{"formula": "MoNbTe4", "case": "sheet", "xc": "DFT-PBEsol", "density of states within about 0.2 eV of the Fermi level [states/eV per atom]": 0.751}
{"formula": "layered TiLiO2", "case": "on the lattice of LiGaO2", "xc": "DFT-PBEsol", "density of states within about 0.2 eV of the Fermi level [states/eV per atom]": 0.457, "mean Fermi velocity [10⁵ m/s]": 3.397}
{"formula": "PtCu3", "sg": "Pm-3m", "case": "at 5 GPa", "xc": "revPBE", "remark": "doubtful", "density of states within about 0.2 eV of the Fermi level [states/eV per atom]": 0.419, "mean Fermi velocity [10⁵ m/s]": 5.611}
{"formula": "V2S3Te", "sg": "P3m1", "xc": "PBE+D3(BJ)", "density of states within about 0.2 eV of the Fermi level [states/eV per atom]": 0.610, "spin polarisation near the Fermi level [%]": -45.05, "largest spin moment on one atom [μB]": 0.661}
{"formula": "Pd2La", "sg": "P6/mmm", "case": "+1% biaxial strain in the (0001) plane", "xc": "PBEsol+SOC", "density of states within about 0.2 eV of the Fermi level [states/eV per atom]": 0.605, "mean Fermi velocity [10⁵ m/s]": 4.086}
{"formula": "WNbS4", "case": "freestanding sheet, +4% biaxial strain in its plane", "xc": "DFT (LDA)", "density of states within about 0.2 eV of the Fermi level [states/eV per atom]": 0.394, "energy relative to the unstrained cell [meV/atom]": 46.83, "mean in-plane stress, positive in tension [N/m]": 5.821}
{"formula": "VInBa2O6", "sg": "P4/mmm", "xc": "DFT-r2SCAN", "density of states within about 0.2 eV of the Fermi level [states/eV per atom]": 0.091}
{"formula": "Nb3Ta2C2N3", "sg": "Amm2", "case": "+1.2% biaxial strain in the (001) plane", "xc": "DFT-r2SCAN", "density of states within about 0.2 eV of the Fermi level [states/eV per atom]": 0.493, "energy relative to the unstrained cell [meV/atom]": 6.835, "mean in-plane stress, positive in tension [GPa]": 8.238}
{"formula": "WHf2SiC4", "sg": "P3m1", "xc": "DFT-PBE", "density of states within about 0.2 eV of the Fermi level [states/eV per atom]": 0.405}
{"formula": "Ni2Cu3", "sg": "C2/m", "case": "+0.75% biaxial strain in the (100) plane", "xc": "DFT-PBEsol", "remark": "doubtful", "density of states within about 0.2 eV of the Fermi level [states/eV per atom]": 0.726}
{"formula": "Re2Se2STe", "case": "freestanding sheet", "xc": "DFT-PBEsol", "density of states within about 0.2 eV of the Fermi level [states/eV per atom]": 0.251}
{"formula": "WTaTe4", "case": "freestanding sheet", "xc": "DFT-PBEsol", "density of states within about 0.2 eV of the Fermi level [states/eV per atom]": 0.668}
{"formula": "FeSe", "sg": "P63/mmc", "xc": "DFT (LDA)", "density of states within about 0.2 eV of the Fermi level [states/eV per atom]": 1.108, "mean Fermi velocity [10⁵ m/s]": 2.666, "spin polarisation near the Fermi level [%]": -27.40, "largest spin moment on one atom [μB]": 1.558}
{"formula": "TiPS3", "sg": "R-3", "case": "-1% biaxial strain in the (0001) plane", "xc": "PBE+D3(BJ)", "density of states within about 0.2 eV of the Fermi level [states/eV per atom]": 0.465, "spin polarisation near the Fermi level [%]": 6.52, "largest spin moment on one atom [μB]": 0.497, "energy relative to the unstrained cell [meV/atom]": 1.832, "mean in-plane stress, positive in tension [GPa]": -1.528}
{"formula": "TiPBr", "case": "freestanding sheet, -1.5% uniaxial strain in its plane, at right angles to a shortest lattice vector", "xc": "optB88-vdW", "density of states within about 0.2 eV of the Fermi level [states/eV per atom]": 0.176}
{"formula": "ReWSe4", "case": "freestanding sheet", "xc": "optB88-vdW", "density of states within about 0.2 eV of the Fermi level [states/eV per atom]": 0.429}